Calculated properties

Compound	Symmetry	Case	Functional	Remark	Result	observed
yttrium monochloride	R-3m	-	r2SCAN+D3(BJ)	-	volume 28.0 Å³ per atom	-
SrRbCO3F (11-20)	P-6m2	t_film = 7.9 Å	r2SCAN	-	ionization potential 5.49 eV	-
BiSb3Te6	-	sheet	r2SCAN	-	ionization potential 5.28 eV	-
In4CuAg (100)	I422	t_film = 6.8 Å	PBEsol	-	mean distance to the nearest neighbour 2.728 Å; distance between the film's outermost nuclei 5.522 Å; shortest distance between two atoms 2.693 Å	-
Ga4P2AsSb (11-20)	R3m	t_film = 4.1 Å	r2SCAN	-	surface energy 0.52 J/m²	-
BAs	P63/mmc	-	rev-vdW-DF2	-	lattice constant a 3.389 Å; density 3.892 g/cm³; mean distance to the nearest neighbour 1.956 Å; mean spacing of the layers 3.679 Å	BAs (F-43m): density = 5.22 g/cm³
rutile TiO2	P42/mnm	(001) surface, 4.4 Å film	HSE06	-	electron affinity 3.24 eV	TiO2 (rutile, P42/mnm): electron affinity = 4 eV
La2PtAlSi2	Imm2	(100) surface, 4.3 Å film	PBE	-	density of states within about 0.2 eV of the Fermi level 0.885 states/eV per atom	-
L12 Pt3Pd (111)	-	t_film = 4.6 Å	PBE	doubtful	density of states within about 0.2 eV of the Fermi level 2.092 states/eV per atom	-
Ga2InAs3 (010)	Cmc2_1	t_film = 10.6 Å	PBEsol	-	ionization potential 4.89 eV	-
GaInS2	P6_3mc	2D form, thickness 1 layer	r2SCAN+D4	-	hole mass (harmonic mean over directions) 3.445 m_e	-
TiWO4	Imm2	-	r2SCAN	-	net moment 0.33 μB per atom	-
magnesia	-	thin (001)-oriented layer, thickness ~8 Å, Cd replacing the outermost Mg atoms	PBE	-	calculated band gap 0.27 eV	-
PtRhO4	Cmmm	Pt-site Bi, substitution level 1/4	LDA	-	density of states within about 0.4 eV of the Fermi level 0.613 states/eV per atom	-
sodium sulphide	Pnma	-	RPBE	-	calculated smallest direct gap 2.483 eV	-
GaSe	-	neutral Se vacancy (site 2 of 3) in a sheet, 36-atom cell, Ga-rich	PBE	doubtful: it includes the strain energy of another functional's geometry	defect formation energy 1.24 eV	-
Zr4HfN5	C2/m	-	PBE	-	density of states within about 0.4 eV of the Fermi level 0.315 states/eV per atom	-
AlGa2In2P5	Cm	-	PET-OMAD-S (machine-learned potential)	-	lowest optical phonon at the zone centre (negative if imaginary) 58.94 cm⁻¹	-
MnMgK2F6 (110)	C2/m	t_film = 6.2 Å	PBE	-	net moment 0.50 μB per atom	-
WSSe	-	neutral Se vacancy in a sheet, 36 atoms per supercell	r2SCAN+D3(BJ)-ATM	doubtful	ionization potential 5.31 eV	-
MoW (010)	Cmme	t_film = 6.7 Å	PBEsol	-	mean distance to the nearest neighbour 2.658 Å; distance between the film's outermost nuclei 4.309 Å; shortest distance between two atoms 2.650 Å	-
Pb5S4Se	C2/m	(010) surface, 6.4 Å film	rSCAN	-	electron affinity 4.32 eV	-
SnPbTe2 (11-20)	R-3m	t_film = 9.0 Å	r2SCAN	-	electron affinity 3.85 eV	-
half-Heusler TiPtGe	F-43m	-	PET-OMAD-S (machine-learned potential)	-	volume 17.3 Å³ per atom	-